DFT results

amorphous HfO2 surface with an OH density of 6.7 nm⁻², reaction Hf(NMe2)4 → HfC8H24N4(H)* (in which the surface's O-H bond parts, with what it took from the surface in brackets; Hf(NMe2)4 = tetrakis(dimethylamido)hafnium) at a full inhibitor layer of benzoic acid (bound by PhCOOH + OH* → C7H5O2* + H2O; 5.0 per nm²), less one molecule per cell,, supercell area 1.19 nm², p_gas = 10 Pa | transition-state theory on rev-vdW-DF2//r²SCAN+rVV10 (remark: not checked against measurements; from a constrained structure, not a true saddle; one patch of a glass that a learned potential made; the product can fall back, so it assumes a further step that takes 1 s; with estimated vibrations) | log10 of the net rate per site in s⁻¹, ignoring competing reactions (150 °C) -22.8 | log10 of the net rate per site in s⁻¹, ignoring competing reactions (250 °C) -22.4 | log10 of the net rate per site in s⁻¹, ignoring competing reactions (350 °C) -22.2
amorphous SiO2 surface with an OH density of 4.1 nm⁻², reaction O-H* + Ru(tmm)(CO)3 → O-Ru(CO)3(tmm·H)* (Ru(tmm)(CO)3 = tricarbonyl(trimethylenemethane)ruthenium) at a full inhibitor layer of benzoic acid (bound by PhCOOH + OH* → C7H5O2* + H2O; 3.4 per nm²), less one molecule per cell,, supercell area 1.45 nm², p_gas = 10 Pa | transition-state theory on ωB97M-V//r²SCAN+rVV10 (remark: not checked against measurements; one patch of a glass that a learned potential made; the product can fall back, so it assumes a further step that takes 1 s; the slab has a lower form; with estimated vibrations) | log10 of the net rate per site in s⁻¹, ignoring competing reactions (150 °C) -18.4 | log10 of the net rate per site in s⁻¹, ignoring competing reactions (250 °C) -17.6 | log10 of the net rate per site in s⁻¹, ignoring competing reactions (350 °C) -17.1
bare W(110), reaction HfCl4 → HfCl3* + Cl* at a full inhibitor layer of FC6H4NH2 (bound by FC6H4NH2 → C6H5NF* + ½ H2; 2.7 per nm²), less one molecule per cell,, 1.48 nm² cell, gas at 10 Pa | transition-state theory on r²SCAN+rVV10 (remark: not checked against measurements; from a constrained structure, not a true saddle; with estimated vibrations) | log10 of the net rate per site in s⁻¹, ignoring competing reactions (150 °C) 4.2 | log10 of the net rate per site in s⁻¹, ignoring competing reactions (250 °C) 4.1 | log10 of the net rate per site in s⁻¹, ignoring competing reactions (350 °C) 4.1
clean TiN(100), reaction [C7H8N]* + Ru(tmm)(CO)3 → [C7H8N]Ru(tmm)(CO)2* + CO (Ru(tmm)(CO)3 = tricarbonyl(trimethylenemethane)ruthenium) at a full inhibitor layer of p-toluidine (bound by toluidine → C7H8N* + ½ H2; 5.6 per nm²), less one molecule per cell,, supercell area 1.78 nm², p_gas = 10 Pa | transition-state theory on optB88-vdW//r²SCAN+rVV10 (remark: not checked against measurements; from a constrained structure, not a true saddle; its electronic state is in doubt; the final products' energy is unknown; with estimated vibrations) | log10 of the net rate per site in s⁻¹, ignoring competing reactions (150 °C) -106.0 | log10 of the net rate per site in s⁻¹, ignoring competing reactions (250 °C) -86.2 | log10 of the net rate per site in s⁻¹, ignoring competing reactions (350 °C) -72.8